Calculated properties

Task: estimate the rev-vdW-DF2 result for substitutional Ir at the Ni site 0.5 Å below the Ni/Si-terminated NiSi(111) surface (lattice parameters b < a < c) (remark: this method missed its lab check on pure metals).
Answer: reaction energy for substituting Ir for Ni, consuming solid Ir and forming ferromagnetic solid Ni -0.12 eV and segregation energy relative to the equivalent site 4.0 Å below the surface (negative if this site is favored) 0.14 eV

Q: What does rev-vdW-DF2 give for substitutional B on the Ta site 0.9 Å below the N-terminated ε-TaN(10-11) surface (B displaced from the lattice site after relaxation) (remark: this method missed its lab check on pure metals)?
A: The B-on-Ta defect formation energy E_f (chemical potentials: gas-phase BH3 − 3/2 H2 for B, elemental solid for Ta) is 0.96 eV and the segregation energy relative to the equivalent site 3.3 Å below the surface (negative if this site is favored) is -1.68 eV.

Task: estimate the rev-vdW-DF2 result for Sb substituting for one Al atom at a depth of 5.8 Å in Al-terminated RuAl(100) (remark: this method missed its lab check on pure metals).
Answer: Sb-on-Al defect formation energy E_f (chemical potentials: gas-phase SbH3 − 3/2 H2 for Sb, elemental solid for Al) -0.38 eV

Q: What does RPBE on rescaled rev-vdW-DF2 geometries give for one oxygen atom incorporated on the tantalum sublattice of Al3Ta at 4.0 Å below the aluminum-terminated (110) face (O displaced from the lattice site after relaxation) (remark: the same calculation in rev-vdW-DF2 missed its lab check on pure metals)?
A: The incorporation energy of O in place of Ta (vs. gaseous H2O less H2 for O, crystalline Ta for the removed atom) is 1.13 eV.

Task: estimate the RPBE on rescaled rev-vdW-DF2 geometries result for Ru substituting for one Si atom at a depth of 1.5 Å in Si-terminated CoSi2(111) (remark: the same calculation in rev-vdW-DF2 missed its lab check on pure metals; the thin clean slab is slightly more stable with its upper planes slid).
Answer: substitutional formation energy E_form (Ru supplied by solid ruthenium, Si removed to solid silicon) 0.62 eV and segregation energy relative to the equivalent site 6.1 Å below the surface (negative if this site is favored) 0.30 eV

Q: What does BEEF-vdW on rescaled rev-vdW-DF2 geometries give for the Br_Rh defect 2.2 Å below the Rh(111) surface (remark: the same calculation in rev-vdW-DF2 missed its lab check on pure metals)?
A: The Br-for-Rh substitutional energy with μ(Br) = E(HBr, gas) − ½E(H2, gas) and μ(Rh) = E(solid Rh) per atom is 3.08 eV and the segregation energy relative to the equivalent site 4.3 Å below the surface (negative if this site is favored) is -0.13 eV.

Task: estimate the rev-vdW-DF2 result for Cu-doped stepped Ru(10-15) (one dopant atom on the Ru site 3.9 Å below the surface) (remark: this method missed its lab check on pure metals).
Answer: substitutional formation energy E_form (Cu supplied by solid copper, Ru removed to solid ruthenium) 0.84 eV

Task: estimate the RPBE on rescaled rev-vdW-DF2 geometries result for Cu substituting for one Si atom at a depth of 4.6 Å in Si-terminated NiSi2(111) (remark: the same calculation in rev-vdW-DF2 missed its lab check on pure metals).
Answer: substitutional formation energy E_form (Cu supplied by solid copper, Si removed to solid silicon) -0.20 eV

Q: What does r2SCAN+rVV10 on rescaled rev-vdW-DF2 geometries give for substitutional O at the Al site 2.5 Å below the Al/Sc-terminated Al3Sc(111) surface (O displaced from the lattice site after relaxation) (remark: the same calculation in rev-vdW-DF2 missed its lab check on pure metals; metastable, as the impurity lies lower away from the site)?
A: The incorporation energy of O in place of Al (vs. gaseous H2O less H2 for O, crystalline Al for the removed atom) is 0.23 eV and the segregation energy relative to the equivalent site 4.9 Å below the surface (negative if this site is favored) is -0.19 eV.

Q: What does rev-vdW-DF2 give for In in place of one Mo atom 0.6 Å below the Si-terminated Mo3Si(110) surface (remark: this method missed its lab check on pure metals)?
A: The In-on-Mo defect formation energy E_f (chemical potentials: gas-phase InH3 − 3/2 H2 for In, elemental solid for Mo) is -1.37 eV and the segregation energy relative to the equivalent site 4.1 Å below the surface (negative if this site is favored) is -2.13 eV.

Task: estimate the BEEF-vdW on rescaled rev-vdW-DF2 geometries result for tin incorporated at one Si lattice site 4.4 Å beneath the Si-terminated (112) surface of MoSi2 (tetragonal) (remark: the same calculation in rev-vdW-DF2 missed its lab check on pure metals).
Answer: ΔE_sub for host + α-Sn(s) → Sn-substituted host + Si(s) 1.99 eV

Task: estimate the rev-vdW-DF2 result for Al-doped Cu(100) (one substitutional Al in the topmost layer) (remark: this method missed its lab check on pure metals).
Answer: substitutional formation energy E_form (Al supplied by solid aluminum, Cu removed to solid copper) -0.73 eV and segregation energy relative to the equivalent site 5.4 Å below the surface (negative if this site is favored) -0.01 eV

Task: estimate the BEEF-vdW on rescaled rev-vdW-DF2 geometries result for N in place of one Co atom 4.3 Å below the Co/Si-terminated CoSi(100) surface (N relaxes off the site) (remark: the same calculation in rev-vdW-DF2 missed its lab check on pure metals; the clean slab may be magnetic).
Answer: substitution energy of N for Co (N referenced to gas-phase NH3 minus 3/2 H2, Co to ferromagnetic bulk Co) 4.16 eV

Task: estimate the RPBE on rescaled rev-vdW-DF2 geometries result for Ru/Si-terminated CsCl-type RuSi(110) with one Ru atom replaced by Ga at a depth of 2.2 Å (remark: the same calculation in rev-vdW-DF2 missed its lab check on pure metals).
Answer: Ga-on-Ru defect formation energy E_f (chemical potentials: gas-phase GaH3 − 3/2 H2 for Ga, elemental solid for Ru) 1.24 eV and segregation energy relative to the equivalent site 4.2 Å below the surface (negative if this site is favored) -0.79 eV

Q: What does r2SCAN+rVV10 on rescaled rev-vdW-DF2 geometries give for In substituting for one Al atom in the top layer of Al/Ni-terminated NiAl(110) (remark: the same calculation in rev-vdW-DF2 missed its lab check on pure metals)?
A: The In-on-Al defect formation energy E_f (chemical potentials: gas-phase InH3 − 3/2 H2 for In, elemental solid for Al) is -1.78 eV and the segregation energy relative to the equivalent site 4.2 Å below the surface (negative if this site is favored) is -1.29 eV.

Q: What does r2SCAN give for amorphous Ta36Si14N50 with one Ta atom replaced by In (sample mean, one value per site) (remark: not checked against measurements; a learned potential made the glass; only 1 site gave a value)?
A: The E_f of the substitutional defect relative to bulk In and bulk Ta is 2.47 eV.

Task: estimate the r2SCAN+rVV10 on rescaled rev-vdW-DF2 geometries result for As-doped Ti(0001) (one substitutional As in the topmost layer) (remark: the same calculation in rev-vdW-DF2 missed its lab check on pure metals; magnetic, but relaxed without spin).
Answer: As-on-Ti defect formation energy E_f (chemical potentials: gas-phase AsH3 − 3/2 H2 for As, elemental solid for Ti) -3.86 eV and segregation energy relative to the equivalent site 4.5 Å below the surface (negative if this site is favored) -1.21 eV

Task: estimate the RPBE on rescaled rev-vdW-DF2 geometries result for substitutional Sb at the Al site 2.2 Å below the Al/Rh-terminated RhAl(110) surface (remark: the same calculation in rev-vdW-DF2 missed its lab check on pure metals).
Answer: Sb-on-Al defect formation energy E_f (chemical potentials: gas-phase SbH3 − 3/2 H2 for Sb, elemental solid for Al) 1.26 eV and segregation energy relative to the equivalent site 4.3 Å below the surface (negative if this site is favored) -0.49 eV

Q: What does r2SCAN+rVV10 on rescaled rev-vdW-DF2 geometries give for O in place of one Ti atom 2.2 Å below the TiN(100) surface (O displaced from the lattice site after relaxation) (remark: the same calculation in rev-vdW-DF2 missed its lab check on pure metals; run without spin, though it may be magnetic)?
A: The incorporation energy of O in place of Ti (vs. gaseous H2O less H2 for O, crystalline Ti for the removed atom) is 5.18 eV.

Task: estimate the RPBE on rescaled rev-vdW-DF2 geometries result for O in place of one Ni atom 2.0 Å below the ferromagnetic Ni(111) surface (O relaxes off the site) (remark: the same calculation in rev-vdW-DF2 missed its lab check on pure metals; metastable, as the impurity lies over 1 eV lower away from the site).
Answer: substitution energy E_sub with μ_O = E(H2O) − E(H2) in the gas phase and μ_Ni from FM bulk Ni 3.12 eV and segregation energy relative to the equivalent site 4.0 Å below the surface (negative if this site is favored) -0.23 eV

Task: estimate the r2SCAN+rVV10 on rescaled rev-vdW-DF2 geometries result for Si in place of one Rh atom 3.3 Å below the Si-terminated MnP-type RhSi(011) surface (lattice parameters b < a < c) (remark: the same calculation in rev-vdW-DF2 missed its lab check on pure metals; a whole plane shifted sideways, so it may depend on the slab's size).
Answer: substitutional formation energy E_form (Si supplied by solid silicon, Rh removed to solid rhodium) 2.63 eV

Task: estimate the RPBE on rescaled rev-vdW-DF2 geometries result for the F_W defect 3.1 Å below the W(100) surface (F displaced from the lattice site after relaxation) (remark: the same calculation in rev-vdW-DF2 missed its lab check on pure metals).
Answer: F-for-W substitutional energy with μ(F) = E(HF, gas) − ½E(H2, gas) and μ(W) = E(solid W) per atom 4.84 eV and segregation energy relative to the equivalent site 4.6 Å below the surface (negative if this site is favored) -0.52 eV

Task: estimate the BEEF-vdW on rescaled rev-vdW-DF2 geometries result for Sb in place of one Al atom 5.5 Å below the Al-terminated γ-TiAl(110) surface (indices of the four-atom cell) (remark: the same calculation in rev-vdW-DF2 missed its lab check on pure metals).
Answer: Sb-on-Al defect formation energy E_f (chemical potentials: gas-phase SbH3 − 3/2 H2 for Sb, elemental solid for Al) -0.93 eV

Task: estimate the rev-vdW-DF2 result for I in place of one Si atom in the top plane of the Si-terminated PtSi(011) surface (axes b < a < c, I relaxes off the site) (remark: this method missed its lab check on pure metals; metastable, as the impurity lies lower away from the site).
Answer: I-for-Si substitutional energy with μ(I) = E(HI, gas) − ½E(H2, gas) and μ(Si) = E(solid Si) per atom -0.84 eV and segregation energy relative to the equivalent site 5.1 Å below the surface (negative if this site is favored) -4.35 eV